Calculated properties

crystal  space group  functional  result
monoclinic Co2TeO3  C2/c  r2SCAN+U  gap slope with pressure 379 meV/GPa; calculated gap slope with log volume -9.09 eV; calculated least direct gap slope with log volume -7.31 eV; log moment slope with log volume 0.00; hydrostatic bulk modulus 24.0 GPa
monoclinic Ti4Ba3O9  C2  r2SCAN+U  hole mass (along b) 3.4 m_e; hole mass (at 3° from c) 3.7 m_e; hole mass (at 3° from the normal to the bc plane) 18 m_e